First-principles data

PBEsol ΔSCF on r²SCAN+rVV10 geometries gives a C atom (in a molecule with no bond to the surface; bonded to 3 H and C) of intact adsorbed RuCpEt(CO)2 on SiO2 (amorphous, 4.1 surface OH per nm²) (adsorbed at an areal density of 0.69/nm²) (remark: not checked against measurements; one small patch, and a learned potential made the glass; the surface is metastable, as it has a lower form) a core-level C 1s binding-energy shift (relative to C bonded to 3 H and C in gaseous RuCpEt(CO)2) of -0.45 eV.